SevenNet-0 (machine-learned potential) predicts that WTiN2 (P-3m1) has a formation energy per atom of -1.00 eV atom⁻¹.
PW91 predicts that MoReS2Se2 (P3m1) (remark: doubtful: it includes the strain energy of another functional's geometry) has a formation energy per atom of -0.47 eV atom⁻¹.
PBE gives Ti13Co8Al9 (R3m) a formation energy per atom of -0.52 eV atom⁻¹.
PET-MAD-S 1.6+D3(BJ) (machine-learned potential) gives InB3N2P2 (P21/m) a formation energy per atom of -0.06 eV atom⁻¹.
In experiments on K2TiO3 (Cmcm), the formation enthalpy is -2.781 eV/atom. MACE-MPA-0 (machine-learned potential) predicts that potassium metatitanate (Immm) has a formation energy per atom of -2.15 eV atom⁻¹.
WC predicts that MgMnTe2 (Cm) (remark: doubtful: it includes the strain energy of another functional's geometry) has a formation energy per atom of -0.37 eV atom⁻¹.
r2SCAN+rVV10 predicts that TiTaS4 (P-3m1) has a formation energy per atom of -1.41 eV atom⁻¹.
MACE-MPA-0 (machine-learned potential) gives CaNiPCl (I-4m2) a formation energy per atom of -0.73 eV atom⁻¹.
r2SCAN+D3(BJ) gives In2SeS (R3m) (remark: doubtful: it includes the strain energy of another functional's geometry) a formation energy per atom of -0.71 eV atom⁻¹.
PBEsol predicts that InGaPAs (P-4m2) (remark: doubtful: it includes the strain energy of another functional's geometry) has a formation energy per atom of -0.25 eV atom⁻¹.
When IrS2 (Pnma) is measured, the formation enthalpy is -138 kJ/mol. revPBE gives iridium disulphide (Pnnm) a formation energy per atom of -0.26 eV atom⁻¹.
MACE-MPA-0 (machine-learned potential) gives SnGeSeTe (R3m) a formation energy per atom of -0.27 eV atom⁻¹.
PBEsol gives ZrMoN2 (P4/mmm) a formation energy per atom of -1.10 eV atom⁻¹.
optB88-vdW gives WSTe (R3m) a formation energy per atom of -0.42 eV atom⁻¹.
PBEsol predicts that LiVF3 (R-3) has a formation energy per atom of -2.64 eV atom⁻¹.
PBE predicts that Rb4CuPBr3 (P-6m2) has a formation energy per atom of -1.18 eV atom⁻¹.
PBEsol predicts that YAlN2 (P4/mmm) has a formation energy per atom of -1.18 eV atom⁻¹.
r2SCAN gives SbGaAs2 (Pm) (remark: doubtful: it includes the strain energy of another functional's geometry) a formation energy per atom of -0.07 eV atom⁻¹.
vdW-DF-C09 predicts that Mg10AlBi (C2) has a formation energy per atom of -0.02 eV atom⁻¹.
MACE-MPA-0 (machine-learned potential) predicts that Rb3PtO2 (P42/mnm) has a formation energy per atom of -1.04 eV atom⁻¹.
PBEsol gives TaTe4 (P4/mcc) a formation energy per atom of -0.27 eV atom⁻¹.
PET-MAD-S 1.6 (machine-learned potential) gives SnMgGe2N4 (Cm) a formation energy per atom of -0.18 eV atom⁻¹.
LDA predicts that TaW3S8 (Imm2) has a formation energy per atom of -1.16 eV atom⁻¹.
rVV10 gives TaSnTe4 (P2/m) a formation energy per atom of -0.18 eV atom⁻¹.
vdW-DF-C09 predicts that HfZrTiN3 (P3m1) (remark: doubtful: it includes the strain energy of another functional's geometry) has a formation energy per atom of -2.21 eV atom⁻¹.
PBE predicts that CuInC2O6 (R-3) has a formation energy per atom of -1.23 eV atom⁻¹.
Measurements on LiNbO3 (R3c) find a formation enthalpy of -1338 kJ/mol. r2SCAN gives ilmenite-type LiNbO3 (R-3) (remark: doubtful: it includes the strain energy of another functional's geometry) a formation energy per atom of -2.83 eV atom⁻¹.
LDA gives PbZn6S7 (R3m) a formation energy per atom of -0.86 eV atom⁻¹.
SCAN gives W2MoO9 (P4/mmm) (remark: doubtful: it includes the strain energy of another functional's geometry) a formation energy per atom of -2.18 eV atom⁻¹.
PET-OMat-S+D3(BJ) (machine-learned potential) gives Zn4SSe2Te (Pm) a formation energy per atom of -0.62 eV atom⁻¹.
PBEsol gives YScGa2O6 (P21/c) a formation energy per atom of -2.67 eV atom⁻¹.
r2SCAN predicts that Cu5NiSn2 (Pmm2) (remark: doubtful: it includes the strain energy of another functional's geometry) has a formation energy per atom of 0.02 eV atom⁻¹.